DFT (r2SCAN) predicts that a Zn atom (bonded to 4 O; 3.81 Å from the defect) at an O vacancy (charge 0; the missing O was bonded to 3 In; nearest metals In at 1.7 Å, In at 1.8 Å, In at 2.1 Å, Zn at 3.1 Å and In at 3.2 Å) in amorphous InGaZnO$_{4}$ (a-InGaZnO$_{4}$) (remark: such values missed their lab check; a learned potential made the glass) has a nuclear quadrupole coupling constant C_Q of ⁶⁷Zn of 22.1 MHz and an EFG asymmetry parameter η of 0.70.